{"compound": "O-site F dopant in amorphous InGaZnO (In/Ga/Zn = 1/3/2)", "system": "at an O site originally bonded to Ga at 1.86 Å, Ga at 1.89 Å, In at 2.19 Å, Fermi level at the conduction band minimum, against ½F2 and ½O2", "method": "HISS", "remark": "a learned potential made the glass; not checked against measurements; one site in one model", "E_form, charge state +1 [eV]": 0.19}
{"compound": "interstitial F in amorphous Ga2O3", "system": "at a site where it rests at charge -1 as a fluoride ion, with F bonded to Ga at 2.00 Å, Ga at 2.14 Å, Fermi level at the conduction band minimum, against ½F2", "method": "HSE06 hybrid DFT", "remark": "a learned potential made the glass; not checked against measurements; one site in one model", "E_form, charge state -1 [eV]": -4.00}
{"compound": "an interstitial O2 molecule in amorphous In-Zn oxide (In:Zn = 1:5)", "system": "at a site beside a void where it rests at charge 0 as a triplet O2 molecule, with O bonded to In at 2.62 Å, and O bonded to Zn at 2.44 Å, Fermi level at the conduction band minimum, against O2 gas", "method": "DD-PBE0", "remark": "a learned potential made the glass; not checked against measurements, and a related check on crystals missed; without dispersion; one site in one model; includes a lasting rearrangement of the glass", "E_form, charge state -1 [eV]": -0.77, "E_form, charge state -2 [eV]": -1.61}
{"compound": "O-site N dopant in amorphous InGaZnO (In/Ga/Zn = 3/2/1)", "system": "at an O site originally bonded to Ga at 1.85 Å, Ga at 1.97 Å, In at 2.25 Å, In at 2.63 Å, Fermi level at the conduction band minimum, against ½N2 and ½O2", "method": "DD-PBE0", "remark": "a learned potential made the glass; not checked against measurements, and a related check on crystals missed; one site in one model; includes a lasting rearrangement of the glass", "E_form, charge state -1 [eV]": 2.95}
{"compound": "interstitial oxygen in amorphous indium gallium zinc oxide (In:Ga:Zn = 10:1:1)", "system": "mean over sites, Fermi level at the conduction band minimum, against ½O2", "method": "HISS", "remark": "a learned potential made the glass; not checked against measurements, and a related check on crystals missed", "E_form, charge state 0 [eV]": 0.82, "E_form, charge state -2 [eV]": -1.19}
{"compound": "Si vacancy near the SiO2/Si(110) interface", "system": "8.6 Å into the Si from interface 1, at a site bonded to 4 Si, Fermi level at the VBM of Si, against Si", "method": "HSE06 hybrid DFT", "remark": "one site in one model; not checked against measurements", "E_form(q = +2) [eV]": 4.20, "E_form(q = +1) [eV]": 4.06, "E_form(q = 0) [eV]": 4.14, "E_form(q = -1) [eV]": 4.89, "E_form(q = -2) [eV]": 5.81}
{"compound": "CH3C(N)NC(CH2)O/Cu(111)", "method": "optB88-vdW//rev-vdW-DF2", "remark": "the same calculation in rev-vdW-DF2 missed its lab check", "reaction energy of formation from gaseous CH4, H2O, NH3 and H2 [eV]": 5.79}
{"compound": "Rh(cod) adsorbed on Rh(211)", "system": "cod: 1,5-cyclooctadiene", "method": "RPBE//rev-vdW-DF2", "remark": "the same calculation in rev-vdW-DF2 missed its lab check", "E_form (ref. Rh(s), CH4(g), H2(g)) [eV]": 8.41}
{"compound": "CHCHC(C(C)(CH))CHCHC adsorbed on Ru(10-11)", "method": "optB88-vdW//rev-vdW-DF2", "remark": "the same calculation in rev-vdW-DF2 missed its lab check", "formation energy (reference species: CH4(g), H2(g)) [eV]": 8.13}
{"compound": "SiH on Ni-terminated δ-Ni2Si(100), axes b < a < c", "method": "optB88-vdW//rev-vdW-DF2", "remark": "the same calculation in rev-vdW-DF2 missed its lab check", "formation energy (reference species: SiH4(g), H2(g)) [eV]": -0.76}
{"compound": "NH2/Mo(110)", "method": "optB88-vdW//rev-vdW-DF2", "remark": "the same calculation in rev-vdW-DF2 missed its lab check", "formation energy (reference species: NH3(g), H2(g)) [eV]": -1.27}
{"compound": "Cp adsorbed on Al/Ni-terminated NiAl(110) precovered with 3.7 I per nm²", "system": "1.64 nm² cell", "method": "r2SCAN+rVV10//rev-vdW-DF2", "remark": "the same calculation in rev-vdW-DF2 missed its lab check on clean surfaces", "formation energy (reference species: CH4(g), H2(g)) [eV]": 5.79}
{"compound": "CH3CH2CH adsorbate on the Si termination of TiSi(210) (axis convention b < c < a)", "method": "optB88-vdW//rev-vdW-DF2", "remark": "the same calculation in rev-vdW-DF2 missed its lab check", "formation energy (reference species: CH4(g), H2(g)) [eV]": 1.57}
{"compound": "SiCl2SiCl3 adsorbed on Si-terminated CoSi2(111) precovered with 2.0 Co(Cp) per nm²", "system": "1.49 nm² cell", "method": "RPBE//rev-vdW-DF2", "remark": "the same calculation in rev-vdW-DF2 missed its lab check on clean surfaces", "formation energy relative to HCl(g), SiH4(g) and H2(g) [eV]": -2.93}
{"compound": "substitutional chlorine impurity (Cl_O) in amorphous InGaZnO4 prepared by melt quenching at 270 K/ps", "system": "at an O site originally bonded to Ga at 1.90 Å, Ga at 2.04 Å, In at 2.12 Å, In at 2.30 Å, Fermi level at the conduction band minimum, against ½Cl2 and ½O2", "method": "HISS", "remark": "a learned potential made the glass; not checked against measurements; one site in one model", "E_form, charge state -1 [eV]": 3.69}
{"compound": "Rh(PF3)3 adsorbed on Al/Rh-terminated RhAl(110)", "method": "r2SCAN+rVV10//rev-vdW-DF2", "remark": "the same calculation in rev-vdW-DF2 missed its lab check", "E_f (vs. Rh(s), HF(g), PH3(g), H2(g)) [eV]": -8.72}
{"compound": "BCl2/Co(0001)", "method": "optB88-vdW//rev-vdW-DF2", "remark": "the same calculation in rev-vdW-DF2 missed its lab check", "formation energy relative to HCl(g), BH3(g) and H2(g) [eV]": -2.68}
{"compound": "CCC(ads) on CoSi(100) with Co/Si termination", "method": "r2SCAN+rVV10//rev-vdW-DF2", "remark": "the same calculation in rev-vdW-DF2 missed its lab check; the slab's lower magnetic state isn't used", "formation energy (reference species: CH4(g), H2(g)) [eV]": 6.23}
{"compound": "interstitial oxygen in amorphous indium gallium zinc oxide (In:Ga:Zn = 3:1:2)", "system": "at a site where it rests at charge 0 as a peroxide ion, with O bonded to In at 2.12 Å, In at 2.20 Å, and O bonded to Zn at 2.03 Å, In at 2.19 Å, In at 2.27 Å, Fermi level at the conduction band minimum, against ½O2", "method": "HSE06 (relaxed in HSE06)", "remark": "a learned potential made the glass; not checked against measurements, and a related check on crystals missed; one site in one model", "E_form, charge state 0 [eV]": 1.08, "E_form, charge state -1 [eV]": 0.37, "E_form, charge state -2 [eV]": -0.50}
{"compound": "SiF2I adspecies on the Si termination of TaSi2(10-12)", "method": "RPBE//rev-vdW-DF2", "remark": "the same calculation in rev-vdW-DF2 missed its lab check", "reaction energy of formation from gaseous HF, SiH4, HI and H2 [eV]": -3.06}
{"compound": "AlCl3I adsorbed on Al-terminated γ-TiAl(110)", "method": "r2SCAN+rVV10//rev-vdW-DF2", "remark": "the same calculation in rev-vdW-DF2 missed its lab check; some starts fell apart, so it may be short-lived; the slab's lower magnetic state isn't used", "E_f (vs. Al(s), HCl(g), HI(g), H2(g)) [eV]": -6.06}
{"compound": "an interstitial O2 molecule in amorphous In-Ga-Zn oxide (In:Ga:Zn = 1:2:1)", "system": "at a site beside a void where it rests at charge 0 as a triplet O2 molecule, with O bonded to no metal, and O bonded to no metal, Fermi level at the conduction band minimum, against O2 gas", "method": "r2SCAN meta-GGA", "remark": "a learned potential made the glass; not checked against measurements, and a related check on crystals missed; without dispersion; one site in one model", "E_form, charge state 0 [eV]": 0.61, "E_form, charge state -1 [eV]": 0.05, "E_form, charge state -2 [eV]": -0.22}
{"compound": "O vacancy near the SiO2/Si0.75Ge0.25(110) interface, Si0.75Ge0.25 coherently strained to Si", "system": "2.6 Å into the amorphous SiO2 from interface 2, at a site bonded to 2 Si, Fermi level at the VBM of Si0.75Ge0.25, against O2 molecules", "method": "r2SCAN meta-GGA", "remark": "one site in one model; not checked against measurements", "E_form(q = 0) [eV]": 5.23}
{"compound": "MoO(OH)Br2 adsorbed on Si-terminated tetragonal MoSi2(112)", "method": "optB88-vdW//rev-vdW-DF2", "remark": "the same calculation in rev-vdW-DF2 missed its lab check; the surface itself rearranges", "E_f (vs. Mo(s), HBr(g), H2O(g), H2(g)) [eV]": -4.30}